## HfC [Fm-3m], Ca migration by the vacancy mechanism, on Hf's site, paired with a vacancy of Hf
PBEsol on r2SCAN geometries results
remark: not checked against measurements; an upper bound; a lower path may be missing; activation energies built on it missed their lab check
activation energy for migration in three dimensions: 5.12 eV
highest transition-state energy among the impurity hops, referenced to the ground-state impurity–vacancy complex: 4.34 eV

## platinum dialuminide (PtAl$_{2}$) [Fm-3m], vacancy-mediated Ga diffusion, on Al's site, paired with a vacancy of Al
r2SCAN results
remark: not checked against measurements; activation energies built on it missed their lab check
activation energy for migration in three dimensions: 1.05 eV
highest transition-state energy among the impurity hops, referenced to the ground-state impurity–vacancy complex: 0.94 eV

## zirconium carbide (ZrC) [Fm-3m], Ir diffusing interstitially
optB86b-vdW on r2SCAN geometries results
remark: not checked against measurements
activation energy for migration in three dimensions: 1.63 eV
solution energy at the highest saddle point, relative to bulk Ir: 8.68 eV
energy cost of the true interstitial over the most stable form, where it replaces a host atom on its site: 0.88 eV
E$_{m}$ for the direct interstitial mechanism, solute never residing on a host site: 0.76 eV

## vacant Si site on the (110) surface of C11b-phase MoSi$_{2}$ with mixed Mo/Si termination, ideal cut
RPBE results
remark: the same calculation in r2SCAN missed its lab check on pure metals' adatoms; this ideal face wouldn't be stable in equilibrium
migration energy E$_{m}$ for motion along [-110]: 0.54 eV
E$_{m⊥}$, migration barrier perpendicular to the [-110] direction: 0.56 eV

## alpha-quartz GeO2 [P3121], Pt migration by the interstitial mechanism, path: the lowest for long-range travel along one line, charge +2
PBEsol results
remark: not checked against measurements
E$_{m}$: 1.08 eV

## diffusion of the pair of substitutional Ru and a vacancy on Al sites along the Σ3 (111)[1-10] symmetric tilt grain boundary in CsCl-type RhAl
r2SCAN results
remark: not checked against measurements; the defect's lowest form includes an antisite, and might come apart; a path might leave an antisite behind; not relaxed in its magnetic state; a lower path may exist
ΔE$_{m}$ ([1-10]): 1.82 eV
ΔE$_{m}$ ([11-2]): 1.82 eV
migration barrier along the easiest direction, referenced to bulk: -1.31 eV
migration barrier in the easiest direction minus the bulk's, plus the segregation energy: -2.58 eV

## ruthenium monosilicide (RuSi) [Pm-3m], vacancy-mediated Sb diffusion, on Si's site, paired with a vacancy of Si
PBEsol on r2SCAN geometries results
remark: not checked against measurements; activation energies built on it missed their lab check
activation energy for migration in three dimensions: 2.78 eV
highest transition-state energy among the impurity hops, referenced to the ground-state impurity–vacancy complex: 2.78 eV

## molybdenum mononitride (MoN) [Pnma], vacancy-mediated K diffusion, on Mo's site, paired with a vacancy of Mo, axes b < c < a
RPBE on r2SCAN geometries results
remark: not checked against measurements; the perfect host can distort, which makes this less sure; a structure wasn't relaxed in its final electronic state; activation energies built on it missed their lab check
migration barrier E$_{m}$ (∥ [010]): 2.90 eV
upper-bound migration barrier for diffusion in the (100) plane: 3.18 eV
upper bound on the migration barrier for three-dimensional diffusion: 3.57 eV
highest transition-state energy among the impurity hops, referenced to the ground-state impurity–vacancy complex: 0.05 eV

## cubic scandium oxide, Zr–vacancy pair moving on the Sc sublattice, path: the lowest for long-range travel, charge -2
PBEsol results
remark: not checked against measurements
E$_{m}$: 2.80 eV

## diffusion of the pair of substitutional Al and a vacancy on Si sites along the (131) twin boundary in C54 TiSi2, with a the shortest axis and c the longest
PBEsol results
remark: not checked against measurements
ΔE$_{m}$ ([10-1]): 1.24 eV
migration energy barrier for the in-plane direction perpendicular to [10-1]: 1.81 eV
migration barrier along the easiest direction, referenced to bulk: 0.44 eV
migration barrier in the easiest direction minus the bulk's, plus the segregation energy: -1.00 eV

## ZrN [Fm-3m], Rh migration by the interstitial mechanism
RPBE on r2SCAN geometries results
remark: not checked against measurements
activation energy for migration in three dimensions: 0.48 eV
solution energy at the highest saddle point, relative to bulk Rh: 7.97 eV
energy cost of the true interstitial over the most stable form, where it replaces a host atom on its site: 0.30 eV
E$_{m}$ for the direct interstitial mechanism, solute never residing on a host site: 0.18 eV

## tungsten disilicide (WSi$_{2}$) [I4/mmm], Ga diffusing interstitially
RPBE on r2SCAN geometries results
remark: not checked against measurements; a lower, disordered structure isn't counted
migration barrier within the (001) plane: 0.51 eV
activation energy for migration in three dimensions: 2.80 eV